## bare Ru(0001), surface Ru atom (bonded to 9 Ru, and to Cl of the adsorbate; level with the adsorbate-free surface's top heavy atom; one of 6 alike) beside the adsorbed product of the step MoO2Cl* → MoO2* + Cl* (earlier: MoO2Cl2 dissociates at its bond to Cl), coverage 0.99 per nm²
RPBE ΔSCF on r2SCAN+rVV10 geometries results
remark: its lab check passed, but had no case like this; the product may have lower forms
Ru 3d5/2 binding energy (referenced to the Fermi level, calibrated to one measured line): 279.76 eV
binding energy offset of the ruthenium 3d5/2 photoemission peak from the substrate's own peak: -0.24 eV